Simulation summary

Calculations on HCOO adsorbed on Ir(111) precovered with 1.9 hfac per nm² (1.61 nm² cell, hfac: hexafluoroacetylacetonate) with RPBE//rev-vdW-DF2 (remark: the same calculation in rev-vdW-DF2 missed its lab check on clean surfaces) yield an E_form (ref. H2O(g), CH4(g), H2(g)) of 2.31 eV.
With RPBE//rev-vdW-DF2, we obtain for CH3CHI(ads) on Ru(0001) at a preadsorbed DMBD coverage of 1.3 nm⁻² (1.59 nm² cell, dmbd: 2,3-dimethylbutadiene) (remark: the same calculation in rev-vdW-DF2 missed its lab check on clean surfaces) an E_form (ref. CH4(g), HI(g), H2(g)) of 3.36 eV.
With HSE06, we obtain for an interstitial C atom close to the interface between SiO2 and 4H-SiC(11-20) (2.5 Å into the amorphous SiO2 from interface 2, bonded to 2 O + 1 Si at charge +2, bonded to 2 O + 1 Si at charge -2, Fermi level at the VBM of 4H-SiC, against graphite) (remark: one site in one model; includes a wider rearrangement of the stack; its rebonding leaves an atom further out short of a bond; the defect moves or rebonds away from this site; not converged with the cell's size; not checked against measurements) a ΔH_f (q = +2) of 2.39 eV.
Calculations on the Zn interstitial at the a-SiO2/a-InGaZnO4 interface, structural model 2 (0.0 Å into the amorphous InGaZnO4 from interface 1, bonded to 4 O at charge +2, Fermi level at the VBM of amorphous InGaZnO4, against hcp Zn) with HISS (remark: one site in one model; includes a wider rearrangement of the stack; the defect moves or rebonds away from this site; not converged with the cell's size; a hybrid's energy for a metal is a doubtful reference; not checked against measurements) yield a ΔH_f (q = +2) of -6.07 eV.
Calculations on (CH3)3CN-precovered Mo(110) (2.9 (CH3)3CN per nm²) with adsorbed CH2CH2I (1.75 nm² cell) with r²SCAN+rVV10//rev-vdW-DF2 (remark: the same calculation in rev-vdW-DF2 missed its lab check on clean surfaces; an adsorbed state may be short-lived) yield an E_form (ref. CH4(g), HI(g), H2(g)) of 0.86 eV.
With HSE06, we obtain for O interstitial (O_i) near the interface, m-HfO2(001) on a-SiO2 (0.1 Å into the monoclinic HfO2 from interface 1, bonded to 1 O at charge +2, bonded to 2 Si at charge -2, Fermi level at the VBM of monoclinic HfO2, against O2 molecules) (remark: one site in one model; includes a wider rearrangement of the stack; the defect moves or rebonds away from this site; not converged with the cell's size; its depth differs with its charge; not checked against measurements) a ΔH_f (q = +2) of -2.89 eV.
Calculations on SiOC(CH3)(CHC(CH3)(O)) on the (100) surface of rhodium with r²SCAN+rVV10//rev-vdW-DF2 (remark: the same calculation in rev-vdW-DF2 missed its lab check) yield an E_form using CH4, H2O, SiH4 and H2 gases as references of 1.82 eV.
With optB88-vdW//rev-vdW-DF2, we obtain for SiH3 on Si-terminated CoSi2(111) with 5.4 Co atoms per nm² preadsorbed (1.12 nm² cell) (remark: the same calculation in rev-vdW-DF2 missed its lab check on clean surfaces) a formation energy referenced to gas-phase SiH4 and H2 of -2.15 eV and a weakening of adsorption relative to the clean surface (positive if weaker) of -1.34 eV.
With RPBE//rev-vdW-DF2, we obtain for the SiH2F/Pt(111) adsorption system (remark: the same calculation in rev-vdW-DF2 missed its lab check) an E_form (ref. HF(g), SiH4(g), H2(g)) of -1.81 eV.
With HISS, we obtain for interstitial F in amorphous In-Ga-Zn oxide (In:Ga:Zn = 5:1:6) (at a site where it rests at charge -1 as a fluoride ion, with F bonded to Zn at 1.95 Å, Zn at 1.97 Å, Fermi level at the conduction band minimum, against ½F2) (remark: a learned potential made the glass; not checked against measurements; one site in one model; includes a lasting rearrangement of the glass) a charged-state formation energy (q = -1) of -3.29 eV.
Calculations on near-interface H interstitial in the o-Hf0.5Zr0.5O2(100)/a-Al2O3 stack (5.4 Å into the amorphous Al2O3 from interface 2, bonded to 1 O at charge +1, bonded to 2 Al at charge -1, Fermi level at the VBM of orthorhombic Hf0.5Zr0.5O2, against H2 molecules) with HSE06 (remark: one site in one model; its depth differs with its charge; not checked against measurements) yield a ΔH_f (q = -1) of 4.92 eV.
Calculations on atomic N adsorbed on Al/Sc-terminated Al3Sc(111) precovered with 12.1 N per nm² (1.16 nm² cell) with rev-vdW-DF2 (remark: this method missed its lab check on clean surfaces; the surface itself rearranges; the layer rearranges into a lower form than its reference; the layer has a lower arrangement that the search missed; may include a further rebuilding of the surface) yield a formation energy referenced to gas-phase NH3 and H2 of -1.61 eV and a weakening of adsorption relative to the clean surface (positive if weaker) of -1.25 eV.
With RPBE//rev-vdW-DF2, we obtain for CHCHCCH surface species on a NiAl(100) slab with aluminum termination (remark: the same calculation in rev-vdW-DF2 missed its lab check) a formation energy referenced to gas-phase CH4 and H2 of 4.79 eV.
With rev-vdW-DF2, we obtain for Zr(C2H4)Cl3 adsorbate on D0₂₃-type ZrAl3(110), Al termination (remark: this method missed its lab check) a formation energy (reference phases: Zr(s), CH4(g), HCl(g), H2(g)) of -4.87 eV.